First-principles data

Compound  System  Functional  Remark  Activation barrier in the forward direction [eV]  Barrier height for the reverse reaction [eV]  Reaction energy, ΔE [eV]
three-coordinated Si defect (2 × Si, 1 × O neighbors) near the interface of Si(001) with HfSiO4  0.6 Å into the Si from interface 2, the lower (001) face of Si against HfSiO4, total charge +1, reaction: Si-H + H in a bond of the channel → bare Si + H2  HSE  one path at one site in one model; this method missed its lab check  1.65  0.88  0.77
an O vacancy near the interface of nitrided SiO2 on Si(001)  1.1 Å into the Si from interface 1, total charge 0, reaction: Si-Si + H2 → Si-H + H-Si  r²SCAN+rVV10  one path at one site in one model; not checked against measurements  1.81  1.58  0.23